First-principles data

O-vacancy defect near the interface of an amorphous ZrO2 film on amorphous Al2O3, interface 2, depth 3.1 Å into a-ZrO2, 2 zirconium neighbors | HSE06 (remark: one site in one model; a lower structure may be missing; this method missed its lab check) | thermodynamic charge-state transition energy (+2/+1) measured from the valence band top of amorphous ZrO2 3.99 eV | separation between the amorphous ZrO2 conduction-band edge and the +2/+1 trap level, EC − Et 1.07 eV | thermodynamic charge-state transition energy (+2/+1) measured from the valence band top of amorphous Al2O3 3.61 eV | separation between the amorphous Al2O3 conduction-band edge and the +2/+1 trap level, EC − Et 1.83 eV